Simulation summary

1. BiSr$_{2}$Sb$_{2}$ [#71]: r2SCAN+rVV10 energy of formation -0.9 eV per atom
2. BaAgPuO5 [C2/c]: r2SCAN energy of formation -2.2 eV per atom
3. CaB3O5(OH) [Pna21]: r2SCAN energy of formation -2.6 eV per atom
4. AgSbS2 [Pnma]: r2SCAN energy of formation -0.2 eV per atom [lab value: AgSbS2 (phase not stated): formation enthalpy -103 kJ/mol, or -0.267 eV/atom (298 K, EMF)]
5. C$_{16}$H$_{12}$N$_{8}$PdPtS$_{4}$ [#12]: r2SCAN+rVV10 energy of formation 0.2 eV per atom
6. YCsTe$_{3}$O$_{8}$ [#148]: r2SCAN energy of formation -1.8 eV per atom
7. AgCsAsSe$_{3}$ [#12]: r2SCAN+rVV10 energy of formation -0.5 eV per atom
8. Re$_{3}$FeLa$_{5}$O$_{16}$ [#2]: r2SCAN+U energy of formation -2.9 eV per atom
9. Pt$_{3}$YGe [#99]: r2SCAN energy of formation -1.0 eV per atom
10. InMnPd$_{2}$ [#47]: r2SCAN energy of formation -0.5 eV per atom
11. ZnVMg$_{14}$ [#38]: r2SCAN energy of formation 0.0 eV per atom
12. InAg$_{2}$TeSe$_{4}$ [#119]: r2SCAN energy of formation -0.2 eV per atom
13. Re$_{2}$TlRbO$_{8}$ [#164]: r2SCAN+rVV10 energy of formation -1.8 eV per atom
14. ZnNb$_{3}$ [#223]: r2SCAN energy of formation 0.0 eV per atom
15. LuCoIr2B2 [Cmmm]: r2SCAN energy of formation -0.7 eV per atom
16. K8CaTe6 [I-42m]: r2SCAN+rVV10 energy of formation -1.3 eV per atom